First-principles data

| formula | case | method | remark | result |
|---|---|---|---|---|
| a-In-Ga-O (cation ratio In:Ga = 1:1) | O atom (bonded to 2 In and 1 Ga at 1.94 to 2.03 Å), defect-free, quenched sample 3 | LAK on r2SCAN geometries | such values missed their lab check; a learned potential made the glass | ¹⁷O C_Q 5.19 MHz |
| amorphous Ga₂O₃ (a-Ga₂O₃) | O atom (bonded to 3 Ga; to 2 Ga without the defect; 3.02 Å from the defect) at an O vacancy holding one H (charge -1; as H on metal; the missing O was bonded to 3 Ga; nearest metals Ga at 1.7 Å, Ga at 1.9 Å, Ga at 2.3 Å, Ga at 3.4 Å and Ga at 3.6 Å) | r²SCAN | such values missed their lab check; a learned potential made the glass; metals trap two of the electrons, and in HSE06 such forms are almost never as stable as charge +1; the sign means little, as η is near 1 | ¹⁷O C_Q 5.26 MHz; quadrupolar asymmetry parameter η_Q 0.98 |